Na2MoF6 (P-31m) was studied in PET-OMat-S (machine-learned potential), where its shear modulus (Hill average) equals 21.80 GPa, its Young's modulus (Hill average) equals 56.01 GPa, its elastic constant C11 equals 65.79 GPa, its elastic constant C12 equals 24.62 GPa, its elastic constant C13 equals 35.63 GPa and its elastic constant C33 equals 68.87 GPa.

rhombohedral Mg3S5Se2Zn4 (R3m, No. 160) was studied in MACE-MPA-0 (machine-learned potential), where its shear modulus (Hill average) equals 22.52 GPa, its Young's modulus (Hill average) equals 59.66 GPa, its elastic constant C11 equals 89.15 GPa, its elastic constant C12 equals 43.57 GPa, its elastic constant C13 equals 34.91 GPa and its elastic constant C33 equals 106.0 GPa.